Computed values

NiRuSc2 [P4/mmm], P = 10 GPa / WC / electronic density of states near the Fermi level (within about 0.2 eV) 0.406 states/eV per atom
RbLaIn2Br6 [R3] / GW (G0W0@HSE06) / calculated band gap 5.18 eV